DFT results

r2SCAN predicts that rhombohedral Ca₃TeO₆ (calcium orthotellurate) (space group R3̄, #148) has a u_rms,∥c(Ca, 298 K) of 0.100 Å, an rms displacement of Ca perpendicular to c at 298 K of 0.081 Å, a u_rms,∥c(Te, 298 K) of 0.061 Å, an rms displacement of Te perpendicular to c at 298 K of 0.056 Å, a u_rms,∥c(O, 298 K) of 0.106 Å and an rms displacement of O perpendicular to c at 298 K of 0.092 Å. r2SCAN predicts that monoclinic BaCa₂F₆ (space group C2/m, #12) has an rms displacement u_rms of F along [100] at T = 298 K of 0.150 Å, a root-mean-square displacement of fluorine atoms along b at 298 K of 0.163 Å and a u_rms,∥c(F, 298 K) of 0.148 Å. r2SCAN predicts that Sr2GeN2 (space group P42/mbc) has a u_rms,∥c(Sr, 298 K) of 0.086 Å, an rms displacement of Sr perpendicular to c at 298 K of 0.085 Å, a u_rms,∥c(Ge, 298 K) of 0.097 Å, an rms displacement of Ge perpendicular to c at 298 K of 0.077 Å, a u_rms,∥c(N, 298 K) of 0.100 Å and an rms displacement of N perpendicular to c at 298 K of 0.087 Å. r²SCAN+U gives trigonal MnPtGeO₆ (space group P3̄1c, #163) a u_rms,∥c(O, 298 K) of 0.068 Å and an rms displacement of O perpendicular to c at 298 K of 0.063 Å. r2SCAN gives triclinic In₂O(PO₄) (space group P1̄, #2) an rms displacement u_rms of O along [100] at T = 298 K of 0.088 Å, a root-mean-square displacement of oxygen atoms along b at 298 K of 0.086 Å and a u_rms,∥c(O, 298 K) of 0.087 Å. r2SCAN gives wurtzite-kesterite Ag₂ZnSiS₄ an rms displacement u_rms of Si along [100] at T = 298 K of 0.095 Å, a root-mean-square displacement of silicon atoms along b at 298 K of 0.097 Å, a u_rms,∥c(Si, 298 K) of 0.097 Å, an rms displacement u_rms of S along [100] at T = 298 K of 0.110 Å, a root-mean-square displacement of sulfur atoms along b at 298 K of 0.121 Å and a u_rms,∥c(S, 298 K) of 0.112 Å. r2SCAN gives rhombohedral MgSi(BO₃)₂ (space group R3̄, #148) a u_rms,∥c(O, 298 K) of 0.070 Å and an rms displacement of O perpendicular to c at 298 K of 0.057 Å. r2SCAN predicts that trigonal Ca₃Mg₂Cu₂P₄ (space group P3̄m1, #164) has a u_rms,∥c(P, 298 K) of 0.091 Å and an rms displacement of P perpendicular to c at 298 K of 0.078 Å.